Crystal, Space group, Functional, Result
TiNaRb2OF5, I4mm, r2SCAN, field gradient Vzz (Rb) 2.00 ×10²¹ V/m²; field gradient's asymmetry (Rb) 0.37; quadrupole coupling size (Rb) 6.44 MHz; highest NQR line (Rb) 3.29 MHz; field gradient Vzz (Na) -0.49 ×10²¹ V/m²; field gradient's asymmetry (Na) 0.00
AlGa4Zn3Ba2, P-4m2, r2SCAN, field gradient Vzz (Ba) 3.93 ×10²¹ V/m²; field gradient's asymmetry (Ba) 0.37; quadrupole coupling size (Ba) 22.4 MHz; highest NQR line (Ba) 11.5 MHz; field gradient Vzz (Al) -1.59 ×10²¹ V/m²; field gradient's asymmetry (Al) 0.00
AlN2H6Br3, C2/m, r²SCAN+rVV10, field gradient Vzz (Al) -4.69 ×10²¹ V/m²; field gradient's asymmetry (Al) 0.88; quadrupole coupling size (Al) 16.6 MHz; highest NQR line (Al) 4.48 MHz; field gradient Vzz (N) -4.10 ×10²¹ V/m²; field gradient's asymmetry (N) 0.07
Ga2AsS4, P4/nnc, r2SCAN, field gradient Vzz (As) -21.0 ×10²¹ V/m²; field gradient's asymmetry (As) 0.00; quadrupole coupling size (As) 158 MHz; highest NQR line (As) 78.8 MHz; field gradient Vzz (S) -6.70 ×10²¹ V/m²; field gradient's asymmetry (S) 0.27
C6H14N2O9, C2/c, r²SCAN+rVV10, field gradient Vzz (N) 2.78 ×10²¹ V/m²; field gradient's asymmetry (N) 0.36; quadrupole coupling size (N) 1.38 MHz; highest NQR line (N) 1.16 MHz
GaZn2Ru, P2_1/m, r2SCAN, field gradient Vzz (Ru) 1.04 ×10²¹ V/m²; field gradient's asymmetry (Ru) 0.28; quadrupole coupling size (Ru) 11.6 MHz; highest NQR line (Ru) 3.41 MHz; field gradient Vzz (Ga) 6.04 ×10²¹ V/m²; field gradient's asymmetry (Ga) 0.52
LiCa2Mn2Si5O15H, P-1, r²SCAN+U, field gradient Vzz (Li) 0.174 ×10²¹ V/m²; field gradient's asymmetry (Li) 0.25; quadrupole coupling size (Li) 0.168 MHz; highest NQR line (Li) 0.085 MHz; field gradient Vzz (H) 1.49 ×10²¹ V/m²; field gradient's asymmetry (H) 0.20
RuWV2, P4/mmm, r2SCAN, field gradient Vzz (V) 0.01 ×10²¹ V/m²; field gradient Vzz (W) 13.3 ×10²¹ V/m²; field gradient's asymmetry (W) 0.00; field gradient Vzz (Ru) -4.43 ×10²¹ V/m²; field gradient's asymmetry (Ru) 0.00; quadrupole coupling size (Ru) 49.3 MHz
ZnMnO2, I-42d, r²SCAN+U, field gradient Vzz (Zn) -0.30 ×10²¹ V/m²; field gradient's asymmetry (Zn) 0.00; quadrupole coupling size (Zn) 0.880 MHz; highest NQR line (Zn) 0.264 MHz; field gradient Vzz (Mn) 1.02 ×10²¹ V/m²; field gradient's asymmetry (Mn) 0.00
Ga2ZnCu4Mg, P4/mmm, r2SCAN, field gradient Vzz (Mg) -0.24 ×10²¹ V/m²; field gradient's asymmetry (Mg) 0.00; quadrupole coupling size (Mg) 1.16 MHz; highest NQR line (Mg) 0.349 MHz; field gradient Vzz (Cu) -0.07 ×10²¹ V/m²; field gradient's asymmetry (Cu) 0.56
Pt2PdBa2, C2/c, r2SCAN, field gradient Vzz (Ba) 11.1 ×10²¹ V/m²; field gradient's asymmetry (Ba) 0.58; quadrupole coupling size (Ba) 63.4 MHz; highest NQR line (Ba) 33.4 MHz; field gradient Vzz (Pd) -8.72 ×10²¹ V/m²; field gradient's asymmetry (Pd) 0.04
SrPdIn, Pbcm, r2SCAN, field gradient Vzz (Sr) -4.47 ×10²¹ V/m²; field gradient's asymmetry (Sr) 0.27; quadrupole coupling size (Sr) 33.0 MHz; highest NQR line (Sr) 5.47 MHz; field gradient Vzz (Pd) 8.68 ×10²¹ V/m²; field gradient's asymmetry (Pd) 0.19
ErNiAl4, Cmcm, r2SCAN, field gradient Vzz (Ni) -1.96 ×10²¹ V/m²; field gradient's asymmetry (Ni) 0.98; quadrupole coupling size (Ni) 7.70 MHz; highest NQR line (Ni) 4.42 MHz
Ni4FeHf, F-43m, r2SCAN, field gradient Vzz (Hf) 0.00 ×10²¹ V/m²; field gradient Vzz (Fe) 0.00 ×10²¹ V/m²; field gradient Vzz (Ni) -2.73 ×10²¹ V/m²; field gradient's asymmetry (Ni) 0.00; quadrupole coupling size (Ni) 10.7 MHz; highest NQR line (Ni) 5.35 MHz
C15H19ClN2OS, P-1, r²SCAN+rVV10, field gradient Vzz (O) -15.6 ×10²¹ V/m²; field gradient's asymmetry (O) 0.11; quadrupole coupling size (O) 9.65 MHz; highest NQR line (O) 2.89 MHz; field gradient Vzz (S) 20.4 ×10²¹ V/m²; field gradient's asymmetry (S) 0.71
Zn2Ag2RbBr7, R32, r²SCAN+rVV10, field gradient Vzz (Zn) 2.13 ×10²¹ V/m²; field gradient's asymmetry (Zn) 0.00; quadrupole coupling size (Zn) 6.27 MHz; highest NQR line (Zn) 1.88 MHz